Simulation summary

crystal	case	method	remark	Em (hop into adjacent Pd vacancy) [eV]
substitutional Mo on the Pd site in amorphous Pd80Si20	mean over sites	RPBE on r2SCAN geometries	not checked against measurements; a learned potential made the glass; the electronic state varies in some hops; only 2 sites gave a value; sites were chosen for an easy hop of the host's atom	0.35
Rh on Pd's site in amorphous Pd80Si20	mean over sites	DFT (r2SCAN)	not checked against measurements; a learned potential made the glass; some hops end in hardly any well; other atoms move most in some hops; some hops don't start from their lowest state; sites were chosen for an easy hop of the host's atom	0.26
substitutional Ru on the Pd site in amorphous Pd80Si20	mean over sites	PBEsol on r2SCAN geometries	not checked against measurements; a learned potential made the glass; the electronic state varies in some hops; other atoms move most in some hops; some hops don't start from their lowest state; only 2 sites gave a value; sites were chosen for an easy hop of the host's atom	0.18
Al on Pd's site in amorphous Pd80Si20	mean over sites	PBEsol on r2SCAN geometries	not checked against measurements; a learned potential made the glass; some hops end in hardly any well; sites were chosen for an easy hop of the host's atom	0.19